DFT results

- silicon-I: HSE06 computed widest gap near the Fermi level 1.258 eV, computed gap between filled and empty levels 1.258 eV [lab value: band gap 1.12 eV (diamond structure)]
- N1 Nb1 O2 Sr1 (P4mm), La dopant on a Sr site, site fraction 1/8: HSE06 computed widest gap near the Fermi level 2.682 eV, computed gap between filled and empty levels 0.000 eV [lab value: undoped N1 Nb1 O2 Sr1 (phase not stated): band gap 1.8 eV]
- Cd5HgSe5Te (Cm): rSCAN computed widest gap near the Fermi level 0.478 eV, computed gap between filled and empty levels 0.478 eV
- Al2 Ga1 In1 O6 (R-3): PBEsol+U computed widest gap near the Fermi level 3.181 eV, computed gap between filled and empty levels 3.181 eV
- thortveitite-type Sc2Ge2O7 (C2/m): DSH computed widest gap near the Fermi level 7.878 eV, computed gap between filled and empty levels 7.878 eV
- Ba2GeP2 (P21/c), B substituting for Ge, 1 in 8: HSE06 (remark: doubtful) computed widest gap near the Fermi level 0.464 eV
- Cd2 Mg1 Se3 (Cm), S dopant on a Se site (site 2 of 6), site fraction 1/12: PBEsol (remark: doubtful: it relaxed to a cell whose proportions differ from the given one's by over 8%) computed widest gap near the Fermi level 1.026 eV, computed gap between filled and empty levels 1.026 eV
- Cs2 F6 V1 (Fm-3m), Fe dopant on a vanadium site, site fraction 1/4: r²SCAN+rVV10 computed widest gap near the Fermi level 1.694 eV, computed gap between filled and empty levels 0.000 eV
- AIS (R3m): HSE06 computed widest gap near the Fermi level 1.551 eV, computed gap between filled and empty levels 1.551 eV [lab value: AgInS2 (tetragonal chalcopyrite-type): band gap 1.87 eV]
- B2 Ga2 In1 P5 (R3m): r2SCAN computed widest gap near the Fermi level 0.363 eV, computed gap between filled and empty levels 0.363 eV
- Bi1 Mg2 O6 Y1 (R3): HLE17 computed widest gap near the Fermi level 4.074 eV, computed gap between filled and empty levels 2.183 eV
- alpha-quartz germania (P3_121), Pd dopant on a Ge site, site fraction 1/9: r²SCAN0 computed widest gap near the Fermi level 3.374 eV, computed gap between filled and empty levels 3.374 eV, net spin moment of the cell 2 μB, largest spin moment on one atom 0.802 μB [lab value: undoped GeO2 (hexagonal, quartz type, P3121): band gap 6.6 eV]